Formula & Space group & Case & Functional & Result \\
\hline
Hf$_2$V$_2$C$_3$N & R-3m & - & DFT (r2SCAN) & elastic constant C33 497.8 GPa; elastic constant C44 205.3 GPa; Poisson's ratio (Hill average) 0.219; longitudinal speed of sound in a polycrystal 7.221 km/s; transverse speed of sound in a polycrystal 4.332 km/s; elastic Debye temperature 651.1 K \\
Hf6NO & R-3 & - & DFT (PBEsol) & elastic constant C33 261.4 GPa; elastic constant C44 98.84 GPa; Poisson's ratio (Hill average) 0.271; longitudinal speed of sound in a polycrystal 4.492 km/s; transverse speed of sound in a polycrystal 2.516 km/s; elastic Debye temperature 325.2 K \\
KAgPtF$_6$ & P312 & - & DFT (r2SCAN) & elastic constant C33 19.37 GPa; elastic constant C44 12.45 GPa; Poisson's ratio (Hill average) 0.353; longitudinal speed of sound in a polycrystal 2.783 km/s; transverse speed of sound in a polycrystal 1.327 km/s; elastic Debye temperature 171.2 K \\
BaRu$_2$SiP & I4mm & - & DFT (r2SCAN) & elastic constant C33 77.93 GPa; elastic constant C44 47.79 GPa; Poisson's ratio (Hill average) 0.229; longitudinal speed of sound in a polycrystal 4.837 km/s; transverse speed of sound in a polycrystal 2.869 km/s; elastic Debye temperature 347.5 K \\
TiZrTaSe6 & P3m1 & - & rVV10 & elastic constant C33 49.02 GPa; elastic constant C44 13.55 GPa; Poisson's ratio (Hill average) 0.240 \\
NbW$_2$MoS$_8$ & P3m1 & - & rVV10 & elastic constant C33 59.21 GPa; elastic constant C44 11.72 GPa; Poisson's ratio (Hill average) 0.257 \\
LiIrGe$_2$O$_6$ & R3 & - & hybrid DFT (HSE06) & elastic constant C33 296.4 GPa; elastic constant C44 85.05 GPa; Poisson's ratio (Hill average) 0.297; longitudinal speed of sound in a polycrystal 6.407 km/s; transverse speed of sound in a polycrystal 3.444 km/s; elastic Debye temperature 540.1 K \\
Sc$_2$InTe & P6$_3$/mmc & - & DFT (PBEsol) & elastic constant C33 101.8 GPa; elastic constant C44 56.20 GPa; Poisson's ratio (Hill average) 0.296; longitudinal speed of sound in a polycrystal 4.346 km/s; transverse speed of sound in a polycrystal 2.338 km/s; elastic Debye temperature 267.5 K \\
Ca2SeF2 & P-3m1 & on the lattice of Ca2SF2 & DFT (r2SCAN) & elastic constant C33 158.4 GPa; elastic constant C44 55.18 GPa; Poisson's ratio (Hill average) 0.281; longitudinal speed of sound in a polycrystal 6.187 km/s; transverse speed of sound in a polycrystal 3.417 km/s; elastic Debye temperature 438.6 K \\
Zr$_4$Si$_2$CN & P-3m1 & on the lattice of Ti4Si2CN & DFT (PBEsol) & elastic constant C33 605.7 GPa; elastic constant C44 263.0 GPa; Poisson's ratio (Hill average) 0.322; longitudinal speed of sound in a polycrystal 8.917 km/s; transverse speed of sound in a polycrystal 4.569 km/s; elastic Debye temperature 660.1 K \\
BeMgO$_2$ & I-42d & - & BEEF-vdW & elastic constant C33 161.4 GPa; elastic constant C44 124.9 GPa; Poisson's ratio (Hill average) 0.289; longitudinal speed of sound in a polycrystal 9.282 km/s; transverse speed of sound in a polycrystal 5.055 km/s; elastic Debye temperature 796.7 K \\
W5Se6Te4 & P-3m1 & on the lattice of Pt5Se6Te4 & rVV10 & elastic constant C33 111.9 GPa; elastic constant C44 52.62 GPa; Poisson's ratio (Hill average) 0.329 \\
ordered Nb$_{0.75}$Ta$_{0.25}$Ru & P4/mmm & - & DFT (PBEsol) & elastic constant C33 363.7 GPa; elastic constant C44 64.91 GPa; Poisson's ratio (Hill average) 0.355; longitudinal speed of sound in a polycrystal 5.556 km/s; transverse speed of sound in a polycrystal 2.637 km/s; elastic Debye temperature 353.8 K \\
GaB2NP2 & P3m1 & on the lattice of GaB2NAs2 & DFT (r2SCAN) & elastic constant C33 295.2 GPa; elastic constant C44 103.1 GPa; Poisson's ratio (Hill average) 0.090; longitudinal speed of sound in a polycrystal 8.627 km/s; transverse speed of sound in a polycrystal 5.791 km/s; elastic Debye temperature 799.0 K \\
MgAl$_2$S$_4$ (magnesium thioaluminate) & R-3m & - & DFT (LDA) & elastic constant C33 59.67 GPa; elastic constant C44 15.03 GPa; Poisson's ratio (Hill average) 0.282 \\
FeSn4 & P4/mcc & - & DFT (PBEsol) & elastic constant C33 113.8 GPa; elastic constant C44 33.62 GPa; Poisson's ratio (Hill average) 0.302; longitudinal speed of sound in a polycrystal 3.694 km/s; transverse speed of sound in a polycrystal 1.966 km/s; elastic Debye temperature 233.5 K \\